Computed values

RbNi6In3Sb2 (P-3m1) was studied in GGA-PBEsol, where its volume equals 18.8 Å³ per atom.
Within r2SCAN+rVV10, monoclinic Tb2NBr3 (C2/m) is found to have a volume of 25.4 Å³ per atom.
Within r²SCAN, trigonal Li13CuZr7N14 (P3) is found to have a volume of 10.1 Å³ per atom.
BaHgSe (P63/mmc) was studied in r2SCAN+rVV10, where its volume equals 30.9 Å³ per atom.
Within r2SCAN+rVV10, rhombohedral SrCaTeSe (R3m) is found to have a volume of 31.2 Å³ per atom.
Y2Tc3Ga (P63/mmc) was studied in r²SCAN, where its volume equals 18.4 Å³ per atom.
rhombohedral Sc6Ti20WC26 (R-3m) was studied in r²SCAN, where its volume equals 10.8 Å³ per atom.
Within r2SCAN+rVV10, triclinic Al7Sb2Te8 (P1) is found to have a volume of 32.5 Å³ per atom.